compound, symmetry, method, formation energy [eV per atom]
Ag2 Bi2 Cl2 S3, P-1, r2SCAN meta-GGA, -0.58
K3 Np2 Te6 Tl1, C2/m, r2SCAN+rVV10, -1.14